Crystal & Space group & System & Method & Remark & Result \\
\hline
BaIn$_{2}$S$_{2}$Se$_{2}$ & No. 66 & substitutional nitrogen on the sulfur site, 1 in every 8 substituted & r2SCAN+D3(BJ)-ATM & - & total magnetization of the cell 1 μ_B; highest spin magnetic moment among all atomic sites 0.763 μ_B \\
matlockite-type BaFI & P4/nmm & S substituting for I, 25% S & DFT-LDA & - & total magnetization of the cell 1 μ_B; highest spin magnetic moment among all atomic sites 0.750 μ_B \\
Ru$_{2}$NiCu intermetallic & No. 123 & substitutional manganese on the copper site, 1 in every 9 substituted & WC & doubtful & total magnetization of the cell 0.338 μ_B \\
magnesium cadmium zinc telluride MgCdZn$_{2}$Te$_{4}$ & No. 160 & neutral magnesium-site vacancy, cell size N$_{atoms}$ = 32 & GGA-PBEsol & doubtful & total magnetization of the cell 0.351 μ_B; highest spin magnetic moment among all atomic sites 0.050 μ_B \\
ordered ZnS$_{0.5}$Se$_{0.5}$ & No. 6 & substitutional antimony on the sulfur site (site 1 of 3), 1 in every 6 substituted & HLE17 & doubtful: the moment doesn't fit the electron count, so bands are partly filled on this k-mesh & total magnetization of the cell 0.762 μ_B; highest spin magnetic moment among all atomic sites 0.231 μ_B \\
Hf3ZrO8 & C2/m & V substituting for Hf (site 1 of 2), 1 in 12 & r2SCAN meta-GGA & - & total magnetization of the cell 1 μ_B; highest spin magnetic moment among all atomic sites 0.883 μ_B \\
tungsten aluminum oxide WAlO$_{4}$ & No. 12 & substitutional zinc on the aluminum site, doped with 16.7% zinc & r2SCAN meta-GGA & - & total magnetization of the cell 1 μ_B; highest spin magnetic moment among all atomic sites 0.254 μ_B \\
cubic perovskite cesium manganese chloride & - & neutral interstitial oxygen, cell size N$_{atoms}$ = 30 & r2SCAN meta-GGA & - & total magnetization of the cell 0.000 μ_B; highest spin magnetic moment among all atomic sites 4.521 μ_B \\
La2PbSnO6 & R3 & P substituting for O (3-fold site), 1 in 24 & GGA-PBEsol & - & total magnetization of the cell 1 μ_B; highest spin magnetic moment among all atomic sites 0.283 μ_B \\
La2VIr4Si3 & P-4m2 & Ge substituting for Si (5-fold site), 1 in 9 & vdW-DF2 & doubtful & total magnetization of the cell 1.755 μ_B \\
yttrium copper fluoride YCuF$_{6}$ & No. 148 & neutral interstitial oxygen, cell size N$_{atoms}$ = 32 & MGGAC & - & total magnetization of the cell 7.932 μ_B; highest spin magnetic moment among all atomic sites 1.274 μ_B \\
barium titanium lead oxide Ba$_{3}$Ti$_{2}$PbO$_{9}$ & No. 164 & neutral barium-site vacancy (site 2 of 2), cell size N$_{atoms}$ = 30 & SOGGA & doubtful: the moment doesn't fit the electron count, so bands are partly filled on this k-mesh & total magnetization of the cell 1.472 μ_B; highest spin magnetic moment among all atomic sites 0.133 μ_B \\
B4PAsSb2 & Pmm2 & neutral P interstitial, 64-atom cell & DFT-LDA & doubtful & total magnetization of the cell 0.484 μ_B; highest spin magnetic moment among all atomic sites 0.108 μ_B \\
Zr$_{2}$TiGeO$_{8}$ & No. 82 & neutral native zirconium interstitial, cell size N$_{atoms}$ = 24 & DFT-LDA & - & total magnetization of the cell 0.001 μ_B \\
Ruddlesden–Popper Sr$_{3}$Ti$_{2}$O$_{7}$ & - & substitutional hafnium on the strontium site (9-fold site), doped with 8.33% hafnium & GGA-PBEsol & doubtful: the moment doesn't fit the electron count, so bands are partly filled on this k-mesh & total magnetization of the cell 0.890 μ_B; highest spin magnetic moment among all atomic sites 0.107 μ_B \\
CaPS$_{3}$ & No. 14 & substitutional iodine on the sulfur site (site 3 of 3), 1 in every 24 substituted & r2SCAN meta-GGA & - & total magnetization of the cell 1 μ_B; highest spin magnetic moment among all atomic sites 0.231 μ_B \\
zinc hexafluorotitanate (ZnTiF$_{6}$) & No. 225 & neutral antisite zinc on the titanium sublattice, cell size N$_{atoms}$ = 32 & TASK & - & total magnetization of the cell 2 μ_B; highest spin magnetic moment among all atomic sites 0.279 μ_B \\
orpiment (arsenic trisulfide) & - & substitutional antimony on the sulfur site (site 1 of 3), 1 in every 24 substituted & PBEsol+D3(BJ)+SOC & - & total magnetization of the cell 0.996 μ_B; highest spin magnetic moment among all atomic sites 0.259 μ_B; maximum absolute local orbital moment 0.018 μ_B \\
lanthanum titanium oxide La$_{4}$Ti$_{3}$O$_{12}$ & No. 148 & substitutional cadmium on the lanthanum site (6-fold site), 1 in every 8 substituted & r2SCAN meta-GGA & - & total magnetization of the cell 1 μ_B; highest spin magnetic moment among all atomic sites 0.075 μ_B \\
Hf$_{3}$ZrS$_{7}$Se & No. 6 & substitutional vanadium on the hafnium site (site 2 of 3), 1 in every 6 substituted & r2SCAN+rVV10 & - & total magnetization of the cell 1.044 μ_B; highest spin magnetic moment among all atomic sites 1.259 μ_B \\
WMoS$_{2}$Te$_{2}$ & No. 160 & substitutional nitrogen on the sulfur site (next to 3 Mo), 1 in every 8 substituted & rVV10 & doubtful: the moment doesn't fit the electron count, so bands are partly filled on this k-mesh & total magnetization of the cell 0.556 μ_B; highest spin magnetic moment among all atomic sites 0.084 μ_B \\
γ-gallium selenide & No. 160 & substitutional vanadium on the gallium site (site 2 of 2), doped with 7.14% vanadium & DFT-LDA & - & total magnetization of the cell 2 μ_B; highest spin magnetic moment among all atomic sites 2.237 μ_B \\
Cu2Al2S3Te & C2 & P substituting for S (site 1 of 2), 1 in 12 & r2SCAN meta-GGA & doubtful & total magnetization of the cell 0.333 μ_B; highest spin magnetic moment among all atomic sites 0.068 μ_B \\
rocksalt lead selenide & - & neutral selenium-site vacancy, cell size N$_{atoms}$ = 32 & HSE06 hybrid DFT & - & total magnetization of the cell 0.000 μ_B; highest spin magnetic moment among all atomic sites 0.000 μ_B \\